According to RPBE, the S-doped (10-11)[1-210] symmetric tilt GB in hcp Ru (1 solute atom per 0.66 nm²) (remark: only its sign in r2SCAN was checked against measurements) has a free-surface minus interface segregation energy per solute atom (Rice-Wang, negative = embrittling), with the solute at its as-cleaved surface site of -2.69 eV.
According to PBEsol + transition-state theory with r2SCAN vibrations, the Ti vacancy on Si/Ti-terminated C49 TiSi2(001) (ideal cut) (remark: the same calculation in r2SCAN missed its lab check on pure metals' adatoms; a lower path may exist; a lower form of the defect may exist; may not be converged with the cell's size; this ideal face wouldn't be stable in equilibrium) has a log10 of the surface mass-transport diffusivity δD (cm³/s) at 100 °C along [100], stoichiometric crystal of -52.8, a log10 of the surface mass-transport diffusivity δD (cm³/s) at 300 °C along [100], stoichiometric crystal of -37.1 and a log10 of the surface mass-transport diffusivity δD (cm³/s) at 400 °C along [100], stoichiometric crystal of -32.7.
At the B3LYP-D4/C-PCM level, Si–Si bond rupture in aqueous medium with OH⁻ as the etching species (silicon represented by the cluster Si(SiH3)(OH)F–SiH3) (3 additional explicit H₂O, etchant at 1 mol L⁻¹, associative reaction path) (remark: this method missed its lab check) shows an increase in Gibbs energy at 25 °C across the pair of points setting the barrier in ωB97M-V of 48.5 kJ mol⁻¹.
At the optB88-vdW//rev-vdW-DF2 level, the reaction CH3OH* → CH2OH* + H* on Si-terminated hexagonal MoSi2(10-11) (remark: not checked against measurements; the surface itself rearranges) shows an energy change of the surface reaction, each species adsorbed on its own of -0.21 eV.
According to PBE0-D4//rev-vdW-DF2, solid B3N3H12 (SMILES [BH2-]1[NH2+][BH2-][NH2+][BH2-][NH2+]1) (molecular crystal, space group Pbcm, 4 formula units per primitive cell) (remark: the same calculation in rev-vdW-DF2 missed its lab check on differences between like compounds) has a static sublimation energy without vibrational contributions of 116.0 kJ mol⁻¹, an enthalpy change on sublimation at 298 K of 111.3 kJ mol⁻¹ and a dispersion component (D4) of the static energy of sublimation of 52.4 kJ mol⁻¹.
At the r2SCAN+rVV10 on rescaled r2SCAN geometries level, P at a vacancy trap site in W [Im-3m, no. 229] (remark: not checked against measurements) shows a base-10 logarithm of the number of vacancies per host atom needed to bind half of the phosphorus atoms at 100 °C of -112.2, a base-10 logarithm of the number of vacancies per host atom needed to bind half of the phosphorus atoms at 400 °C of -62.7 and a base-10 logarithm of the number of vacancies per host atom needed to bind half of the phosphorus atoms at 800 °C of -39.7.
According to HSE06, Zr on Si's site in zinc-blende GeSi [F-43m] (ordered model, neutral, Zr relaxed off the site) (remark: from a small supercell, whose images affect the defect strongly) has a Zr–Ge distance for the 3 nearest Ge atoms among the neighbors of Zr and of its initial site of 2.56 angstrom, a Zr–Ge bond-stretching force constant k (3 closest Ge among the neighbours of Zr and of its original site) of 10.1 eV/Å², a 4th shortest Zr···Ge contact distance among Ge atoms adjacent to Zr or to its initial position of 2.91 angstrom and a longitudinal spring constant between zirconium and its 4th nearest germanium atom among the neighbors of its relaxed and initial positions of 2.9 eV/Å².
At the r2SCAN+rVV10 level, the reaction [C2H3O2]* + Ru(acac)3 → acac* + [C2H3O2]Ru(acac)2 (Ru(acac)3 = tris(acetylacetonato)ruthenium) at a full inhibitor layer of acetic acid (bound by AcOH + OH* → C2H3O2* + H2O; 0.7 per nm²) on SiOCH model surface of methylated a-SiO2 (2.8 Si-CH3/nm², 1.4 OH/nm²) (supercell area of 1.45 nm²) (remark: an unconfirmed saddle; one patch of a glass that a learned potential made; the slab may have a lower form) shows a Bader charge on the reacting Si atom in the transition state of 3.34 e and a Bader charge on the reacting Ru atom in the transition state of 1.69 e.